Simulation summary

Formula & Symmetry & System & Functional & Remark & Minimum segregation energy over sites in the planar fault, for the side of the polar fault on which the defect has the lower energy, negative if bound to the fault [eV] & Dopant segregation energy at the most favorable site near the fault, taken from the side of the polar fault with the lower dopant energy, negative values meaning segregation is favored [eV] \\
\hline
cubic SiC & F-43m, #216 & interstitial Li atom at a coherent twin interface on the (111) plane, rotational twin, charge state +1 & PBEsol on r²SCAN geometries & not checked against measurements & 0.121 & 0.011 \\